r2SCAN+rVV10 predicts that CaMgS2 (space group R-3m) has a B$_0$ of 72 GPa.
PBEsol+DMFT at 600 K with a fixed double counting, paramagnetic gives Mn2GaC MAX phase (space group P63/mmc) a DMFT bandgap E$_g$ in the PM phase of 0.0 eV, a largest instantaneous local magnetic moment along one axis from DMFT of 2.47 μ_B and a long-time local moment from DMFT of 1.68 μ_B.
DFT (r2SCAN) gives SrCaYRuO6 (space group P21) a net spin moment of 0.0 μ_B/atom.
DFT (r2SCAN) gives the Cd1 Cu2 Ge1 S2 Te2 (001) surface (space group #5) a surface energy γ of 0.4 J m⁻².
DFT (r2SCAN) predicts that ilmenite-type MgMnO$_3$ has a B$_0$ of 184 GPa.
r2SCAN+rVV10 gives As1 Co1 Hf1 (space group #62) a calculated density of 11.95 g cm⁻³, a signed distance to the hull of all other phases (positive above) of 29 meV/atom, a cohesion energy of 5.74 eV atom⁻¹ and a total DOS at the Fermi energy of 0.10 per eV per atom.
DFT (r2SCAN) predicts that Cu3Ga (space group P63/mmc) has a calculated density of 8.91 g cm⁻³, a signed distance to the hull of all other phases (positive above) of -4 meV/atom, a cohesion energy of 3.74 eV atom⁻¹ and a total DOS at the Fermi energy of 0.30 per eV per atom.
hybrid DFT (HSE06) gives Na1 O8 Rh1 S2 (space group #12) a computed E$_g$ (direct) of 3.50 eV.
DFT (r2SCAN) predicts that Al1 C2 Nb3 (space group #194) has a V/N of 13 Å^3/atom.
r2SCAN+rVV10 gives P1 Si1 (space group #12) a B$_0$ of 35 GPa.
the RPA on the bulk modulus (on r2SCAN's orbitals) gives C1 Hf1 N1 Zr1 (space group #160) a bulk modulus in the random-phase approximation of 261 GPa.
hybrid DFT (HSE06) gives Ca2 Cl1 H3 (space group #164) a computed band gap E$_g$ of 2.6 eV.